Computed values

| Crystal | Symmetry | Functional | Result |
|---|---|---|---|
| Ir12HfSc3 | P4/mmm, tetragonal | r²SCAN | density of states at the Fermi level with spin-orbit coupling 1.08 per eV per atom; E_coh (SOC) 6.62 eV atom⁻¹ |
| Ta5NbIr2 | P-4m2 | r²SCAN | density of states at the Fermi level with spin-orbit coupling 0.33 per eV per atom; E_coh (SOC) 7.64 eV atom⁻¹ |
| Ru2VTa | P4/mmm, tetragonal | r²SCAN | density of states at the Fermi level with spin-orbit coupling 0.87 per eV per atom; E_coh (SOC) 6.42 eV atom⁻¹ |
| Bi3Pt4Ba2Sb | P-4m2, tetragonal | r2SCAN+rVV10 | density of states at the Fermi level with spin-orbit coupling 0.55 per eV per atom |
| PtNiCoTi | Pmmm, orthorhombic | r²SCAN | density of states at the Fermi level with spin-orbit coupling 0.30 per eV per atom; E_coh (SOC) 5.32 eV atom⁻¹ |
| ZnIrNiSr | R3m, rhombohedral | r²SCAN | density of states at the Fermi level with spin-orbit coupling 0.55 per eV per atom |
| PtPdSr2 | P4/mmm, tetragonal | r²SCAN | density of states at the Fermi level with spin-orbit coupling 0.26 per eV per atom |
| PtMo5V6 | Immm, orthorhombic | r²SCAN | density of states at the Fermi level with spin-orbit coupling 0.49 per eV per atom |
| Sc4Co2Ir | R-3m | r²SCAN | density of states at the Fermi level with spin-orbit coupling 0.42 per eV per atom; E_coh (SOC) 4.93 eV atom⁻¹ |
| Sm2TbIn3Te6 | C2/m | r2SCAN+rVV10 | density of states at the Fermi level with spin-orbit coupling 0.02 per eV per atom |
| Y5Te4S | I4/mmm, tetragonal | r2SCAN+rVV10 | density of states at the Fermi level with spin-orbit coupling 0.40 per eV per atom |
| Pd6Ge2Sb | P-62m, hexagonal | r²SCAN | density of states at the Fermi level with spin-orbit coupling 0.17 per eV per atom |
| Ac2CaSi2 | P4/mbm, tetragonal | r²SCAN | density of states at the Fermi level with spin-orbit coupling 0.26 per eV per atom |
| AuAgSr2 | Pmc21, orthorhombic | r²SCAN | density of states at the Fermi level with spin-orbit coupling 0.49 per eV per atom |
| La6Ge3TeS2 | C2/m, monoclinic | r2SCAN+rVV10 | density of states at the Fermi level with spin-orbit coupling 0.16 per eV per atom |
| Au2Pd8Rh | C2/m, monoclinic | r²SCAN | density of states at the Fermi level with spin-orbit coupling 1.09 per eV per atom |
| La2IrIn | Cmcm | r²SCAN | density of states at the Fermi level with spin-orbit coupling 0.59 per eV per atom |
| Al2Cu2Pt2TiSc | P-4m2, tetragonal | r²SCAN | density of states at the Fermi level with spin-orbit coupling 0.47 per eV per atom; E_coh (SOC) 5.05 eV atom⁻¹ |
| Ga3Pt3Mg | R-3, rhombohedral | r²SCAN | density of states at the Fermi level with spin-orbit coupling 0.25 per eV per atom |
| GaPtYb | Pnma, orthorhombic | r²SCAN | density of states at the Fermi level with spin-orbit coupling 1.62 per eV per atom |
| AmFe4Cu3O12 | Im-3, cubic | r2SCAN+U | density of states at the Fermi level with spin-orbit coupling 0.33 per eV per atom |
| Ga4Au3AgCa2 | P-4m2, tetragonal | r²SCAN | density of states at the Fermi level with spin-orbit coupling 0.40 per eV per atom |
| TaCu2F8 | P-3m1, trigonal | r2SCAN+U | density of states at the Fermi level with spin-orbit coupling 0.14 per eV per atom |
| Ta4RuCo2Se12 | C2/m, monoclinic | r2SCAN+rVV10 | density of states at the Fermi level with spin-orbit coupling 0.24 per eV per atom |